LAK on r2SCAN geometries run on amorphous InGaZnO4 (a-InGaZnO4), In atom (bonded to 5 O; 3.41 Å from the defect) at interstitial H (charge +1; as a hydroxyl; nearest metals In at 2.6 Å, In at 2.6 Å, In at 2.8 Å, Ga at 3.3 Å and In at 3.3 Å) (remark: such values missed their lab check, which had only other elements; a learned potential made the glass) finished: ¹¹⁵In NMR quadrupolar coupling parameter C_Q = -130 MHz
DFT (r2SCAN) run on amorphous In2O3 (a-In2O3), In atom (with a share of the trapped electrons; neighbours O at 2.12, 2.12, 2.14 and 2.20 Å; nearest metal In at 3.04 Å; 2.75 Å from the defect) at interstitial H (charge -1; as a hydroxyl; nearest metals In at 2.6 Å, In at 2.7 Å, In at 2.8 Å, In at 2.9 Å and In at 2.9 Å) (remark: such values missed their lab check, which had only other elements; a learned potential made the glass; it may ionize in a larger cell; metals trap two of the electrons, and in HSE06 such forms are almost never as stable as charge +1; includes a lasting rearrangement of the glass; the sign means little, as η is near 1) finished: ¹¹⁵In NMR quadrupolar coupling parameter C_Q = -121 MHz, electric field gradient asymmetry parameter = 0.99